DFT results

Within PET-MAD-S 1.6 (machine-learned potential), GaAl2Cl9 in P-3m1 (remark: without LO-TO splitting) is found to have an ω_max(Γ) of 401 1/cm.
An ultrathin sheet of MoSSe was studied in HSE03, where its calculated bandgap energy equals 1.9 eV.
Within GGA-PBEsol, tetragonal perovskite strontium zirconium trioxide is found to have a calculated lowest direct bandgap of 3.570 eV.
B2 RhTi in Pm-3m was studied in LAK (remark: doubtful), where its avg. Fermi velocity vF equals 3.204 10⁵ m/s.